Simulation summary

r2SCAN gives LaErCu$_{2}$Si$_{2}$ (lanthanum erbium copper silicide) (space group #164) a net magnetic moment μ of 0.49 μ_B/atom.